Calculations on an O atom (neighbours Ga at 1.89 Å (which has 5 O), Zn at 1.94 Å (4 O), Zn at 1.95 Å (4 O); 2.92 Å from the defect) at interstitial H (charge -1; as H on metal; nearest metals Zn at 1.6 Å, Zn at 1.7 Å, In at 2.3 Å, Ga at 3.3 Å and Zn at 3.5 Å) in InGaZnO4 in a low-density amorphous state at 5.53 g/cm³ with r2SCAN (remark: not checked against measurements; a learned potential made the glass; usually not the lowest form at this charge; without the cell's charged background, about 0.2 eV higher per unit of positive charge; with the core hole its sign may differ) yield an initial-state ΔBE(O 1s) vs. the O mean in the defect-free film of -0.22 eV and an O 1s BE shift (initial state only, same atom, defective minus pristine) of -0.58 eV.
With r2SCAN, we obtain for an O atom (bonded to 1 In, 2 Ga and 1 Zn; to 1 In and 2 Ga without the defect; 3.94 Å from the defect) at an O vacancy (charge +2; the missing O was bonded to 3 In; nearest metals In at 2.3 Å, In at 2.5 Å, In at 2.7 Å, Ga at 3.3 Å and Ga at 3.9 Å) in amorphous In-Ga-Zn-O (In:Ga:Zn = 1:2:1) (remark: not checked against measurements; a learned potential made the glass; without the cell's charged background, about 0.2 eV higher per unit of positive charge; with the core hole its sign may differ) an initial-state ΔBE(O 1s) vs. the O mean in the defect-free film of 0.15 eV and an O 1s BE shift (initial state only, same atom, defective minus pristine) of 0.00 eV.
Calculations on an O atom (bonded to 1 In and 2 Ga; 2.78 Å from the defect) at an O vacancy (charge +2; the missing O was bonded to 3 In; nearest metals In at 2.2 Å, In at 2.5 Å, Ga at 2.7 Å, Zn at 2.7 Å and Zn at 2.8 Å) in amorphous In-Ga-Zn-O (In:Ga:Zn = 2:1:1) with r2SCAN (remark: not checked against measurements; a learned potential made the glass; includes a lasting rearrangement of the glass; without the cell's charged background, about 0.2 eV higher per unit of positive charge; with the core hole its sign may differ) yield an initial-state ΔBE(O 1s) vs. the O mean in the defect-free film of 0.21 eV and an O 1s BE shift (initial state only, same atom, defective minus pristine) of 0.35 eV.
Calculations on an O atom (bonded to 2 In and 2 Zn; 3.64 Å from the defect) at interstitial H (charge -1; as H on metal; nearest metals Ga at 1.6 Å, In at 2.2 Å, Ga at 3.0 Å, Zn at 3.0 Å and Ga at 3.3 Å) in amorphous In-Ga-Zn-O (In:Ga:Zn = 2:3:1) with r2SCAN (remark: not checked against measurements; a learned potential made the glass; usually not the lowest form at this charge; includes a lasting rearrangement of the glass; without the cell's charged background, about 0.2 eV higher per unit of positive charge; with the core hole its sign may differ) yield an initial-state ΔBE(O 1s) vs. the O mean in the defect-free film of 0.41 eV and an O 1s BE shift (initial state only, same atom, defective minus pristine) of 0.08 eV.
With r2SCAN, we obtain for an O atom (bonded to 2 In and 2 Zn; 2.60 Å from the defect) at an O vacancy (charge +2; the missing O was bonded to 4 In; nearest metals In at 2.1 Å, In at 2.2 Å, In at 2.4 Å, In at 2.8 Å and Zn at 3.0 Å) in amorphous In-Zn oxide (In:Zn = 1:2) (remark: not checked against measurements; a learned potential made the glass; includes a lasting rearrangement of the glass; without the cell's charged background, about 0.2 eV higher per unit of positive charge; with the core hole its sign may differ) an initial-state ΔBE(O 1s) vs. the O mean in the defect-free film of 0.76 eV and an O 1s BE shift (initial state only, same atom, defective minus pristine) of 0.62 eV.
With r2SCAN, we obtain for an O atom (bonded to 3 Ga; 3.30 Å from the defect) at interstitial H (charge +1; as a hydroxyl; nearest metals Ga at 2.5 Å, Ga at 2.7 Å, Ga at 2.8 Å, Ga at 2.8 Å and Ga at 2.8 Å) in amorphous Ga2O3 (remark: not checked against measurements; a learned potential made the glass; without the cell's charged background, about 0.2 eV higher per unit of positive charge; with the core hole its sign may differ) an initial-state ΔBE(O 1s) vs. the O mean in the defect-free film of -0.88 eV and an O 1s BE shift (initial state only, same atom, defective minus pristine) of 0.12 eV.
Calculations on an O atom (bonded to 1 In, 1 Ga and 1 Zn; 2.86 Å from the defect) at an O vacancy holding one H (charge +1; as H on metal; the missing O was bonded to 1 In, 1 Ga and 1 Zn; nearest metals Ga at 1.8 Å, Zn at 2.0 Å, In at 2.5 Å, Zn at 3.3 Å and In at 3.8 Å) in amorphous In-Ga-Zn-O (In:Ga:Zn = 5:1:6) with r2SCAN (remark: not checked against measurements; a learned potential made the glass; without the cell's charged background, about 0.2 eV higher per unit of positive charge; with the core hole its sign may differ) yield an initial-state ΔBE(O 1s) vs. the O mean in the defect-free film of 0.30 eV and an O 1s BE shift (initial state only, same atom, defective minus pristine) of 0.08 eV.
With r2SCAN, we obtain for an O atom (bonded to 2 Ga and 2 Zn; 3.26 Å from the defect) at interstitial H (charge -1; as a hydroxyl; nearest metals Ga at 2.3 Å, Zn at 2.4 Å, Zn at 2.7 Å, Zn at 2.8 Å and In at 3.0 Å) in amorphous In-Ga-Zn-O (In:Ga:Zn = 1:3:6) (remark: not checked against measurements; a learned potential made the glass; metals trap two of the electrons, and in HSE06 such forms are almost never as stable as charge +1; without the cell's charged background, about 0.2 eV higher per unit of positive charge; with the core hole its sign may differ) an initial-state ΔBE(O 1s) vs. the O mean in the defect-free film of 0.52 eV and an O 1s BE shift (initial state only, same atom, defective minus pristine) of 0.04 eV.
Calculations on an O atom (bonded to 1 In and 2 Ga; 3.42 Å from the defect) at interstitial H (charge -1; as a hydroxyl; nearest metals Ga at 2.6 Å, Ga at 2.6 Å, In at 2.8 Å, Ga at 3.1 Å and Ga at 3.1 Å) in amorphous indium-gallium oxide (1:5 In:Ga) with r2SCAN (remark: not checked against measurements; a learned potential made the glass; metals trap two of the electrons, and in HSE06 such forms are almost never as stable as charge +1; without the cell's charged background, about 0.2 eV higher per unit of positive charge; with the core hole its sign may differ) yield an initial-state ΔBE(O 1s) vs. the O mean in the defect-free film of 0.07 eV and an O 1s BE shift (initial state only, same atom, defective minus pristine) of -0.12 eV.
Calculations on an O atom (neighbours Zn at 1.83 Å (which has 3 O), Ga at 1.85 Å (4 O), Zn at 1.95 Å (5 O); 3.5 Å from the defect) at an O vacancy holding one H (charge +1; as H on metal; the missing O was bonded to 1 Ga and 2 Zn; nearest metals Ga at 1.8 Å, Zn at 2.0 Å, Zn at 2.5 Å, Zn at 3.5 Å and Zn at 3.7 Å) in amorphous In-Ga-Zn-O (In:Ga:Zn = 1:1:2) with r2SCAN (remark: not checked against measurements; a learned potential made the glass; without the cell's charged background, about 0.2 eV higher per unit of positive charge; with the core hole its sign may differ) yield an initial-state ΔBE(O 1s) vs. the O mean in the defect-free film of -0.17 eV and an O 1s BE shift (initial state only, same atom, defective minus pristine) of 0.42 eV.
Calculations on an O atom (neighbours Ga at 1.84 Å (which has 4 O), Ga at 1.86 Å (4 O), In at 2.17 Å (5 O)) in amorphous indium-gallium oxide (1:1 In:Ga) (quenched structure 3, no defects) with r2SCAN (remark: not checked against measurements; a learned potential made the glass) yield an initial-state ΔBE(O 1s) vs. the O mean in the defect-free film of 0.05 eV.
With r2SCAN, we obtain for an O atom (bonded to 3 In and 1 Zn; 2.68 Å from the defect) at an O vacancy holding two H (charge 0; as two H on metals; the missing O was bonded to 4 In and 1 Zn; nearest metals Zn at 1.7 Å, In at 2.4 Å, In at 2.6 Å, In at 2.7 Å and In at 2.7 Å) in amorphous In-Zn oxide (In:Zn = 5:1) (remark: not checked against measurements; a learned potential made the glass; with the core hole its sign may differ) an initial-state ΔBE(O 1s) vs. the O mean in the defect-free film of 0.18 eV and an O 1s BE shift (initial state only, same atom, defective minus pristine) of 0.28 eV.
Calculations on an O atom (bonded to 1 In and 3 Zn; 2.66 Å from the defect) at interstitial H (charge +1; as a hydroxyl; nearest metals Zn at 2.3 Å, Zn at 2.4 Å, Zn at 2.5 Å, Zn at 2.6 Å and Zn at 2.7 Å) in amorphous indium-zinc oxide (1:3 In:Zn) with r2SCAN (remark: not checked against measurements; a learned potential made the glass; without the cell's charged background, about 0.2 eV higher per unit of positive charge; with the core hole its sign may differ) yield an initial-state ΔBE(O 1s) vs. the O mean in the defect-free film of -0.03 eV and an O 1s BE shift (initial state only, same atom, defective minus pristine) of 0.06 eV.
Calculations on an O atom (bonded to 2 In and 2 Ga; 3.16 Å from the defect) at an O vacancy (charge +2; the missing O was bonded to 2 In and 2 Ga; nearest metals Ga at 2.2 Å, In at 2.3 Å, In at 2.5 Å, Ga at 2.8 Å and Zn at 3.3 Å) in amorphous In-Ga-Zn-O (In:Ga:Zn = 4:1:1) with r2SCAN (remark: not checked against measurements; a learned potential made the glass; includes a lasting rearrangement of the glass; without the cell's charged background, about 0.2 eV higher per unit of positive charge; with the core hole its sign may differ) yield an initial-state ΔBE(O 1s) vs. the O mean in the defect-free film of 0.52 eV and an O 1s BE shift (initial state only, same atom, defective minus pristine) of 0.12 eV.
With r2SCAN, we obtain for an O atom (bonded to 1 In, 1 Ga and 2 Zn; 3.31 Å from the defect) at interstitial H (charge -1; as H on metal; nearest metals Zn at 1.6 Å, In at 1.9 Å, In at 3.0 Å, Zn at 3.3 Å and Zn at 3.3 Å) in amorphous In-Ga-Zn-O (In:Ga:Zn = 2:2:1) (remark: not checked against measurements; a learned potential made the glass; usually not the lowest form at this charge; includes a lasting rearrangement of the glass; without the cell's charged background, about 0.2 eV higher per unit of positive charge; with the core hole its sign may differ) an initial-state ΔBE(O 1s) vs. the O mean in the defect-free film of 0.06 eV and an O 1s BE shift (initial state only, same atom, defective minus pristine) of -0.03 eV.
Calculations on an O atom (neighbours Ga at 1.93 Å (which has 5 O), In at 2.09 Å (5 O), In at 2.13 Å (4 O), In at 2.50 Å (7 O)) in amorphous In-Ga-Zn-O (In:Ga:Zn = 10:1:1) (quenched structure 3, no defects) with r2SCAN (remark: not checked against measurements; a learned potential made the glass) yield an initial-state ΔBE(O 1s) vs. the O mean in the defect-free film of 0.10 eV.
With r2SCAN, we obtain for an O atom (bonded to 2 Ga and 1 Zn; 3.98 Å from the defect) at an O vacancy holding two H (charge +2; as one H on metal and a hydroxyl; the missing O was bonded to 2 In, 1 Ga and 1 Zn; nearest metals Ga at 1.7 Å, In at 2.2 Å, Zn at 2.6 Å, In at 2.7 Å and Ga at 3.7 Å) in amorphous In-Ga-Zn-O (In:Ga:Zn = 1:3:2) (remark: not checked against measurements; a learned potential made the glass; without the cell's charged background, about 0.2 eV higher per unit of positive charge; with the core hole its sign may differ) an initial-state ΔBE(O 1s) vs. the O mean in the defect-free film of 0.33 eV and an O 1s BE shift (initial state only, same atom, defective minus pristine) of 0.27 eV.
With r2SCAN, we obtain for an O atom (bonded to 2 Ga and 2 Zn; 3.07 Å from the defect) at interstitial H (charge -1; as H on metal; nearest metals Ga at 1.6 Å, Zn at 1.8 Å, Ga at 2.9 Å, Ga at 3.2 Å and Zn at 3.2 Å) in amorphous gallium-zinc oxide (2:1 Ga:Zn) (remark: not checked against measurements; a learned potential made the glass; usually not the lowest form at this charge; includes a lasting rearrangement of the glass; without the cell's charged background, about 0.2 eV higher per unit of positive charge; with the core hole its sign may differ) an initial-state ΔBE(O 1s) vs. the O mean in the defect-free film of 0.57 eV and an O 1s BE shift (initial state only, same atom, defective minus pristine) of 0.24 eV.
With r2SCAN, we obtain for an O atom (bonded to 2 In and 1 Zn; 3.82 Å from the defect) at interstitial H (charge +1; as a hydroxyl; nearest metals Zn at 2.5 Å, In at 2.6 Å, Ga at 2.6 Å, In at 3.3 Å and Ga at 3.4 Å) in amorphous In-Ga-Zn-O (In:Ga:Zn = 4:2:3) (remark: not checked against measurements; a learned potential made the glass; includes a lasting rearrangement of the glass; without the cell's charged background, about 0.2 eV higher per unit of positive charge; with the core hole its sign may differ) an initial-state ΔBE(O 1s) vs. the O mean in the defect-free film of -0.47 eV and an O 1s BE shift (initial state only, same atom, defective minus pristine) of -0.29 eV.
With r2SCAN, we obtain for an O atom (bonded to 1 In, 1 Ga and 1 Zn; 2.80 Å from the defect) at interstitial H (charge -1; as H on metal; nearest metals Zn at 1.6 Å, Zn at 1.7 Å, Zn at 2.9 Å, Ga at 3.2 Å and In at 3.5 Å) in amorphous In-Ga-Zn-O (In:Ga:Zn = 1:1:4) (remark: not checked against measurements; a learned potential made the glass; usually not the lowest form at this charge; includes a lasting rearrangement of the glass; without the cell's charged background, about 0.2 eV higher per unit of positive charge; with the core hole its sign may differ) an initial-state ΔBE(O 1s) vs. the O mean in the defect-free film of -0.03 eV and an O 1s BE shift (initial state only, same atom, defective minus pristine) of 0.41 eV.
Calculations on an O atom (bonded to 3 In and 1 Ga; 3.29 Å from the defect) at interstitial H (charge +1; as a hydroxyl; nearest metals In at 2.6 Å, In at 2.7 Å, In at 2.8 Å, Ga at 2.8 Å and In at 3.0 Å) in amorphous In-Ga-Zn-O (In:Ga:Zn = 3:1:1) with r2SCAN (remark: not checked against measurements; a learned potential made the glass; without the cell's charged background, about 0.2 eV higher per unit of positive charge; with the core hole its sign may differ) yield an initial-state ΔBE(O 1s) vs. the O mean in the defect-free film of 0.34 eV and an O 1s BE shift (initial state only, same atom, defective minus pristine) of 0.03 eV.
Calculations on an O atom (bonded to 2 In and 2 Zn; 3.24 Å from the defect) at an O vacancy holding one H (charge +1; as H on metal; the missing O was bonded to 3 In and 1 Ga; nearest metals Ga at 1.8 Å, In at 2.2 Å, In at 2.3 Å, In at 2.3 Å and In at 3.4 Å) in amorphous In-Ga-Zn-O (In:Ga:Zn = 5:1:3) with r2SCAN (remark: not checked against measurements; a learned potential made the glass; without the cell's charged background, about 0.2 eV higher per unit of positive charge; with the core hole its sign may differ) yield an initial-state ΔBE(O 1s) vs. the O mean in the defect-free film of -0.12 eV and an O 1s BE shift (initial state only, same atom, defective minus pristine) of 0.07 eV.
Calculations on an O atom (bonded to 2 Ga and 2 Zn; 2.91 Å from the defect) at an O vacancy holding two H (charge +2; as one H on metal and a hydroxyl; the missing O was bonded to 3 In and 1 Ga; nearest metals Ga at 1.8 Å, In at 2.3 Å, In at 2.5 Å, In at 2.5 Å and Ga at 3.6 Å) in amorphous In-Ga-Zn-O (In:Ga:Zn = 2:1:2) with r2SCAN (remark: not checked against measurements; a learned potential made the glass; without the cell's charged background, about 0.2 eV higher per unit of positive charge; with the core hole its sign may differ) yield an initial-state ΔBE(O 1s) vs. the O mean in the defect-free film of 0.05 eV and an O 1s BE shift (initial state only, same atom, defective minus pristine) of 0.25 eV.
With r2SCAN, we obtain for an O atom (bonded to 1 Ga and 2 Zn; to 1 Ga and 3 Zn without the defect; 3.97 Å from the defect) at an O vacancy holding two H (charge 0; as two H on metals; the missing O was bonded to 2 Ga and 1 Zn; nearest metals Ga at 1.8 Å, Zn at 2.0 Å, Zn at 2.5 Å, Zn at 2.6 Å and Zn at 3.5 Å) in amorphous gallium-zinc oxide (1:2 Ga:Zn) (remark: not checked against measurements; a learned potential made the glass; includes a lasting rearrangement of the glass; with the core hole its sign may differ) an initial-state ΔBE(O 1s) vs. the O mean in the defect-free film of -0.05 eV and an O 1s BE shift (initial state only, same atom, defective minus pristine) of -0.43 eV.